Simulation summary

Q: What does PBE+D4 give for the (11-20) surface of GaAlAsBi [R3m] (6.3 Å film)?
A: The density of states within about 0.2 eV of the Fermi level is 0.182 states/eV per atom.

Q: What does GGA-PBEsol give for the (100) surface plane of InAl2PAs2 [I-4m2, tetragonal] (film thickness 4.1 Å)?
A: The ionization potential is 5.30 eV.

Task: estimate the r²SCAN result for the (001) surface of MnMoO4 [P2/c] (4.7 Å film) (remark: not the ground state; doubtful: so small a gap may close between the k-points).
Answer: calculated band gap 0.03 eV

Q: What does GGA-PBEsol give for the (001) surface of RhO2 [P42/mnm] (6.2 Å film)?
A: The ionization potential is 5.46 eV.

Q: What does GGA-PBEsol give for a neutral gallium monovacancy (VGa) (site 3 of 7) in ordered In0.125Ga0.875As [P1, triclinic] (32-site supercell, all Δμ = 0 relative to the elemental phases)?
A: The formation energy is 3.02 eV.

Task: estimate the r2SCAN+rVV10 result for CrSiTe3 (chromium silicon telluride) [R-3, rhombohedral] (remark: doubtful: it includes the strain energy of another functional's geometry).
Answer: formation energy -0.32 eV/atom

Q: What does SevenNet-l3i5 (machine-learned potential) give for the (100) surface plane of ordered Ga0.8Al0.2P [Imm2, orthorhombic] (film thickness 5.8 Å)?
A: The surface energy is 0.80 J/m2.

Q: What does GGA-PBEsol give for TiWO5 [Pmn2_1, orthorhombic] (remark: without LO-TO splitting)?
A: The highest zone-center phonon is 978 cm-1.

Q: What does AM05 give for sulfur at the carbon position (SC) in HfZr2CN2 [P-3m1, trigonal] (on 1 of 4 sublattice sites)?
A: The density of states within about 0.4 eV of the Fermi level is 0.295 states/eV per atom.

Q: What does GGA-PBEsol give for a neutral oxygen monovacancy (VO) (site 4 of 4) in PbCaTi2O6 [Pmm2, orthorhombic] (supercell size: 30 atoms)?
A: The largest shift of a host atom is 0.172 Å.

Q: What does rev-vdW-DF2 give for a 2D sheet of NbSe2 (niobium diselenide) [P6_3/mmc, hexagonal] (4-layer stack)?
A: The density of states within about 0.2 eV of the Fermi level is 0.909 states/eV per atom.

Q: What does PET-OMAD-S (machine-learned potential) give for ordered In0.8Al0.2As0.8Sb0.2 [I-4, tetragonal]?
A: The bulk modulus is 53 GPa.